Computed values

corundum (aluminium oxide), missing O atom, charge -1, spin 1/2, about C1 symmetry, nucleus: Al with 3 O at 1.92 to 2.03 Å, 2.68 Å from the atom with the most spin | r²SCAN on HSE06 geometries (remark: this charge is never the stable one) | ²⁷Al quadrupolar coupling constant 11.4 MHz | Voronoi spin population of the atom 0.222 electrons